Calculated properties

Crystal & System & Theory & Remark & Result \\
\hline
decomposition of chemisorbed or physisorbed SiCl3N(CH3)2 to surface-bound SiCl2N(CH3)2 and Cl on Co/Si-terminated CoSi(100) & - & r2SCAN+rVV10//rev-vdW-DF2 & the same calculation in rev-vdW-DF2 missed its lab check; an adsorbed state has a lower form, perhaps behind a barrier; DFT didn't follow the whole path; the slab's lower magnetic state isn't used & activation barrier from the adsorbed reactant 0.26 eV \\
CH2CH(O)CHCH* fragmentation step giving CH2CHO* + C2H2* on an Mo(110) slab & - & r2SCAN+rVV10//rev-vdW-DF2 & the same calculation in rev-vdW-DF2 missed its lab check; the barrier may be too low, as DFT didn't follow the whole path & activation barrier from the adsorbed reactant 0.34 eV \\
the reaction cyclo[CCHCHCHCHCH]* → cyclo[CCCHCHCHCH]* + H* on Mo/N-terminated β-Mo2N(001) & - & r2SCAN+rVV10//rev-vdW-DF2 & the same calculation in rev-vdW-DF2 missed its lab check & activation barrier from the adsorbed reactant 0.45 eV \\
the reaction CH2CH2CH2C* → CHCH2CH2C* + H* on Ir(211) & - & rev-vdW-DF2 & this method missed its lab check & activation barrier from the adsorbed reactant 0.24 eV \\
CH3N* → CH2N* + H* on the N-terminated ε-TaN(10-11) surface & - & RPBE//rev-vdW-DF2 & - & activation barrier from the adsorbed reactant 0.93 eV \\
reaction Ru(CH3C(CH)CHC(CH2)CH3)(dmpd)* → Ru(dmpd)* + CH3C(CH)CHC(CH2)CH3* on Ru(10-15) & dmpd: 2,4-dimethylpentadienyl & rev-vdW-DF2 & this method missed its lab check; the barrier may be far too high, as the path may not begin at the reactant's lowest pose & activation barrier from the adsorbed reactant 1.10 eV \\
the reaction AlH2(Me-amd)* → AlH(Me-amd)* + H* on Al/Co-terminated CoAl(110) & Me-amd: N,N'-dimethylacetamidinate & rev-vdW-DF2 & this method missed its lab check & activation barrier from the adsorbed reactant 0.03 eV; energy of the transition state relative to the gas-phase reactant -3.69 eV \\
dissociation of adsorbed IrI2 into adsorbed IrI and an adsorbed I atom on Si-terminated IrSi(011) (axes b < a < c) & - & r2SCAN+rVV10//rev-vdW-DF2 & the same calculation in rev-vdW-DF2 missed its lab check & activation barrier from the adsorbed reactant 0.29 eV \\
surface decomposition of SiCl3I* to SiCl2I* + Cl* on the Si termination of NiSi2(111) & - & r2SCAN+rVV10//rev-vdW-DF2 & the same calculation in rev-vdW-DF2 missed its lab check & activation barrier from the adsorbed reactant 1.24 eV; energy of the transition state relative to the gas-phase reactant 0.73 eV \\
SiH2F* dissociation to SiH2* + F* on Ni-terminated δ-Ni2Si(100) (cell axes ordered b < a < c) & - & RPBE//rev-vdW-DF2 & - & activation barrier from the adsorbed reactant 1.32 eV \\
the reaction AlCl2* → AlCl* + Cl* on Ni(111) & - & rev-vdW-DF2 & this method missed its lab check & activation barrier from the adsorbed reactant 0.10 eV \\
surface decomposition of MoOBr3* to MoBr3* + O* on the Si termination of Mo3Si(110) & - & optB88-vdW//rev-vdW-DF2 & the same calculation in rev-vdW-DF2 missed its lab check & activation barrier from the adsorbed reactant 0.84 eV \\
the reaction Ti(N(CH3)2)(Cp)* → Ti(N(CH3)2)* + (Cp)* on Al-terminated γ-TiAl(110) & - & rev-vdW-DF2 & this method missed its lab check & activation barrier from the adsorbed reactant 2.07 eV \\
surface decomposition of CH2* to CH* + H* on the Si termination of Mo5Si3(110) & - & r2SCAN+rVV10//rev-vdW-DF2 & the same calculation in rev-vdW-DF2 missed its lab check & activation barrier from the adsorbed reactant 0.61 eV \\
SiCl2I* dissociation to SiCl2* + I* over the Ru/Si-terminated CsCl-type RuSi(110) slab & - & r2SCAN+rVV10//rev-vdW-DF2 & the same calculation in rev-vdW-DF2 missed its lab check; the saddle has no imaginary mode on a rigid slab & activation barrier from the adsorbed reactant 0.22 eV \\
the reaction SiHF* → SiH* + F* on Si-terminated tetragonal MoSi2(112) & - & r2SCAN+rVV10//rev-vdW-DF2 & the same calculation in rev-vdW-DF2 missed its lab check; the surface itself rearranges & activation barrier from the adsorbed reactant 0.56 eV \\